compound	space group	method	result
Ba3Au2Bi4	C2/m	r2SCAN+rVV10	Au–Bi nearest-neighbor distance 2.79 Å; Ba–Au nearest-neighbor distance 3.46 Å
Zn2V3O8	C2/m	r2SCAN+U	compression modulus 159 GPa
MnScO3	P21/c	r2SCAN+U	average Bader volume of Mn 7.9 Å³; average Bader volume of Sc 8.5 Å³; average Bader volume of O 12.1 Å³
CaMoB3	P21/m	r²SCAN	imaginary dielectric function ε2 (interband only) at 3 eV 9.9; imaginary dielectric function ε2 (interband only) at 5 eV 7.9